| Compound | Space group | System | Functional | Result |
|---|---|---|---|---|
| MgSn2O3 | Pnma | - | r2SCAN + SOC | intrinsic thermopower at 600 K -282 uV/K; intrinsic thermopower at 900 K -176 uV/K |
| Ba2YInSe5 | Cmc21 | T = 300 K | r2SCAN+rVV10 | median speed of the phonons responsible for heat conduction along the easiest heat-flow direction 1.3 km s⁻¹; median τ_ph (heat carriers, highest-κ direction) 10 ps |
| SrPdF4 | I4/mcm | electrons in the conduction band | r2SCAN + SOC | peak relaxation-time-normalized power factor at room temperature 13 ×10¹⁰ W/(m K² s); peak relaxation-time-normalized power factor at 600 K 24 ×10¹⁰ W/(m K² s); peak relaxation-time-normalized power factor at 900 K 26 ×10¹⁰ W/(m K² s) |
| KBiP2Se6 | P21 | T = 300 K | r2SCAN+rVV10 | lattice thermal conductivity 0.37 W/m-K; isotopically pure κ_ph 0.38 W/m-K; lattice thermal conductivity including grain-boundary scattering (100 nm grains) 0.32 W/m-K; phonon thermal diffusivity 0.27 mm²/s; constant-volume heat capacity 1.41 MJ/(m³ K); heat-capacity-weighted mean anharmonic linewidth relative to frequency (%) 4.4 |